DFT results

Crystal; Space group; System; Method; Remark; Result
amorphous InGaZnO4; -; "Zn atom (bonded to 4 O; 3.93 Å from the defect) at an O vacancy holding two H (charge 0; as two H on metals; the missing O was bonded to 1 In and 2 Ga; nearest metals Ga at 2.0 Å, Ga at 2.0 Å, In at 2.4 Å, Zn at 2.9 Å and Zn at 3.0 Å)"; DFT (r2SCAN); "not checked against measurements; a learned potential made the glass; with the core hole its sign may differ"; "initial-state Zn 1s binding-energy shift (relative to its element's mean in the defect-free film) 0.47 eV; initial-state Zn 1s binding-energy shift (relative to the same atom without the defect) -0.02 eV"
HfZrO4; Pc; Mn on Hf's site, an ordered alloy, in its lowest form at each charge; DD-r2SCAN; "the supercell may bias an open shell's anisotropy; not checked against measurements"; "slope of the formation energy with tensile biaxial strain in the (001) plane (charge -2, Fermi level at the valence band top) -62 meV/%; slope of the formation energy with tensile strain under uniaxial stress along [100] (charge -2, Fermi level at the valence band top) 25 meV/%"
EI fragmentation of gaseous Ba(OH) to Ba⁺ (Ba(OH) + e⁻ → Ba⁺ + OH + 2e⁻); -; -; r2SCAN-D4//ωB97X-D3(BJ); not checked against measurements; thermochemical threshold energy at 0 K 9.72 eV
magnesium oxide (MgO); -; H–H complex (H_{i}–H_{i}), charge 0, atom: Mg with 6 O at 1.92 to 2.14 Å, 2.6 Å from the defect; DFT (r2SCAN); -; "Bader charge of Mg (ground state) 1.66 e; change in the Bader charge of Mg (from the perfect crystal) -0.01 e"
romarchite (tin monoxide); -; Si atom occupying an O lattice site (Si_{O}); DD-RSH-CAM; -; "distance from the Si atom to its nearest neighbour, O (charge 0) 1.74 Å; displacement of the Si atom from the lattice site (charge 0) 0.85 Å; distance from the Si atom to its nearest neighbour, Sn (charge -2) 2.55 Å; displacement of the Si atom from the lattice site (charge -2) 0.06 Å"
aqueous conversion of [NiF2(H2O)4]⁺ (octahedral, doublet) to [NiF2(H2O)4]⁺ (octahedral, quartet); -; -; LC-ωPBE-D3(BJ)/SMD//B3LYP-D4 with no outer waters; not checked against measurements; standard Gibbs energy change at 25 °C 40.0 kJ/mol
surface reaction SiCH2CHCH2_ads → CH2CHCH2_ads + Si_ads on NiSi(111) terminated by both Ni and Si atoms; -; -; RPBE//rev-vdW-DF2; "not checked against measurements; a pose that displaces a surface atom is lower"; reaction energy (each species adsorbed separately) -0.83 eV
bixbyite indium oxide; No. 206; Mn atom occupying an In lattice site (Mn_{In}), charge +1, spin 3/2, on the In site with 6 O at a mean 2.18 Å, about S6 symmetry, nucleus: In with 6 O at 2.11 to 2.22 Å, 3.82 Å from the atom with the most spin, mean of 6 alike; hybrid DFT (HSE06); the isotropic part lacks core polarization; "isotropic ¹¹⁵In hyperfine coupling a 12.2 MHz; axial ¹¹⁵In hyperfine coupling b (A∥ = a + 2b) 0.45 MHz"